According to r2SCAN molecular dynamics, the recoil ejection of I from the surface of (2×1)-reconstructed Si(100) surface with one H per dimer atom, of which 6.8 per nm² are then replaced with I (3.732 eV I recoil perpendicular to and away from the surface, outermost site, 1 I–Si surface bond, cell area 1.18 nm², 0 K, one run) has a kinetic energy of the I along the normal (at 23.62 fs) of 3.03 eV, a kinetic energy of the I along the normal (at 47.47 fs) of 2.15 eV, a kinetic energy of the I along the normal (at 79.26 fs) of 1.27 eV, a kinetic energy of the I along the normal (at 122.98 fs) of 0.71 eV and a kinetic energy of the I along the normal (at 174.65 fs) of 0.53 eV.